bare Si(111), with adatoms and rest atoms (2×2), surface Si atom (bonded to 3 Si, and to Mo of the adsorbate; 1.2 Å below the adsorbate-free surface's top heavy atom) beside reacted MoO2Cl2 (split into ClMoO2 (on Si) and Cl (on Si)), coverage 0.65 per nm²
functional: r²SCAN ΔSCF on r²SCAN+rVV10 geometries
remark: its lab check passed, but had no case like this; the real surface's full reconstruction is left out; other products may be lower
Si 2p3/2 initial-state shift vs. the substrate line: -0.19 eV

α-cristobalite SiO2(101) with 4.9 single silanols per nm², Si atom (in C6H18ClInSbSi2; bonded to 3 C and Sb; one of 2 alike) of the adsorbed product of the step O-InCl2* + Sb(SiMe3)3 → O-InCl(Sb(SiMe3)2)* + SiMe3Cl (earlier: InCl3 monomer binds at O-H and loses Cl as HCl), coverage 0.61 per nm²
functional: r²SCAN ΔSCF on r²SCAN+rVV10 geometries
remark: its lab check passed, but had no case like this; the product may have lower forms
Si 2p3/2 initial-state shift vs. the substrate line: -1.86 eV